Compound  Case  Theory  Remark  Result
reaction ring-C6* → chain-C6* on Ni/Si-terminated NiSi(111)  chain-C6: a chain of bare carbon atoms, ring-C6: a ring of bare carbon atoms  RPBE//rev-vdW-DF2  the surface itself rearranges  activation energy (E_a) relative to the adsorbed reactant state 2.23 eV
dissociation of H from adsorbed SiHOC(CH3)(CHC(CH3)(O)), leaving SiOC(CH3)(CHC(CH3)(O))* with H* also adsorbed, at Ru(0001)  -  optB88-vdW//rev-vdW-DF2  the same calculation in rev-vdW-DF2 missed its lab check  activation energy (E_a) relative to the adsorbed reactant state 0.25 eV
bond scission in SiH2Cl2* yielding SiH2Cl* + Cl* on TiSi2(111) (Strukturbericht C54, Si-terminated, 8.8 preadsorbed Si* per nm²)  A = 1.36 nm²  rev-vdW-DF2  this method missed its lab check on clean surfaces' barriers  activation energy (E_a) relative to the adsorbed reactant state 0.80 eV; E_a of the reverse step, with the products adsorbed apart as the reference 1.22 eV; E_TS − E(gas-phase reactant) 0.44 eV
dissociation of cyclo[CH(O)CH2CH2CHCHCH2CH2CH]* into COD* and O* on the Cu(111) surface  cod: 1,5-cyclooctadiene  RPBE//rev-vdW-DF2  -  activation energy (E_a) relative to the adsorbed reactant state 1.11 eV
splitting of cyclo[CH(SiCl)CHCHCHCH]* into cyclopentadienyl* and SiCl* on CsCl-type RuSi(110) with mixed Ru/Si termination  -  optB88-vdW//rev-vdW-DF2  the same calculation in rev-vdW-DF2 missed its lab check  activation energy (E_a) relative to the adsorbed reactant state 0.78 eV
reaction Ir(EtCp)(cod)* → Ir(EtCp)* + cod* on Si-terminated IrSi(011) (axes b < a < c)  cod: 1,5-cyclooctadiene  RPBE//rev-vdW-DF2  the path may rise further; the barrier may be far too high, as the path may not begin at the reactant's lowest pose; only an estimate, as no saddle converged; the reactant is unbound in this method, so this means little  activation energy (E_a) relative to the adsorbed reactant state 0.47 eV
the reaction SiHF2* → SiHF* + F* on Si-terminated TaSi2(10-12)  -  r2SCAN+rVV10//rev-vdW-DF2  the same calculation in rev-vdW-DF2 missed its lab check; the surface itself rearranges  activation energy (E_a) relative to the adsorbed reactant state 0.28 eV
the reaction cyclo[C(CH2CH3)(O)CHCHCHCHCH]* → PhEt* + O* on Mo(321)  PhEt: ethylbenzene  r2SCAN+rVV10//rev-vdW-DF2  the same calculation in rev-vdW-DF2 missed its lab check  activation energy (E_a) relative to the adsorbed reactant state 0.34 eV
splitting of RuH2(PF3)2* into RuH2(PF3)* and PF3* on the RuAl(100) surface with aluminum as the outermost layer  -  RPBE//rev-vdW-DF2  -  activation energy (E_a) relative to the adsorbed reactant state 1.51 eV
breakdown of CH3N(C)CH2CCH already adsorbed on nickel (111) into CH3N(C)CH2C* and CH*  -  r2SCAN+rVV10//rev-vdW-DF2  the same calculation in rev-vdW-DF2 missed its lab check  activation energy (E_a) relative to the adsorbed reactant state 1.27 eV
the reaction Al(CH3CH(CH2)CH3)Cl* → AlCl* + CH3CH(CH2)CH3* on Al-terminated θ-CuAl2(001)  -  RPBE//rev-vdW-DF2  -  activation energy (E_a) relative to the adsorbed reactant state 0.60 eV
elementary step cyclo[CH(O)CHCHCHCH]* → cyclo[CCHCH(O)CHCH]* + H* on the W(110) surface  -  r2SCAN+rVV10//rev-vdW-DF2  the same calculation in rev-vdW-DF2 missed its lab check  activation energy (E_a) relative to the adsorbed reactant state 0.81 eV
dissociation of adsorbed TiHCl into adsorbed TiH and Cl on the N/Ti-terminated TiN(100) surface  -  r2SCAN+rVV10//rev-vdW-DF2  the same calculation in rev-vdW-DF2 missed its lab check  activation energy (E_a) relative to the adsorbed reactant state 1.65 eV
dissociation RhO(Me-amd)* → RhO* + Me-amd* on the Rh(111) surface  Me-amd: N,N'-dimethylacetamidinate  RPBE//rev-vdW-DF2  -  activation energy (E_a) relative to the adsorbed reactant state 0.33 eV
reaction H2* → 2 H* on Si-terminated ZrSi2(021) (axes c < a < b)  -  r2SCAN+rVV10//rev-vdW-DF2  the same calculation in rev-vdW-DF2 missed its lab check  activation energy (E_a) relative to the adsorbed reactant state 0.31 eV; E_TS − E(gas-phase reactant) 0.14 eV
elementary step CH2CHOH* + * → CH2COH* + H* on Ir(111)  -  optB88-vdW//rev-vdW-DF2  the same calculation in rev-vdW-DF2 missed its lab check  activation energy (E_a) relative to the adsorbed reactant state 0.41 eV; E_TS − E(gas-phase reactant) -1.05 eV